DFT results

MnCr₂VO₆ (P1, #1) by hybrid DFT (HSE06) → calculated band-gap energy 1.73 eV
TiNb₃O₂Cl₇ (C2/c, #15) by hybrid DFT (HSE06) → calculated band-gap energy 1.78 eV
YCo₂Sn₂ (P2₁/m, #11) by DFT (r2SCAN) → calculated band-gap energy 0.00 eV
RbCuInF₆ (Imma, #74) by hybrid DFT (HSE06) → calculated band-gap energy 4.47 eV
La₂MnTaN₅ (Cmc2₁, #36) by hybrid DFT (HSE06) → calculated band-gap energy 0.00 eV
KYPuCl6 (P-31c) by hybrid DFT (HSE06) → calculated band-gap energy 1.72 eV
CuAuGa2S4 (I-4) by hybrid DFT (HSE06) → calculated band-gap energy 1.63 eV
La4BBr5 (C2/m) by hybrid DFT (HSE06) → calculated band-gap energy 0.00 eV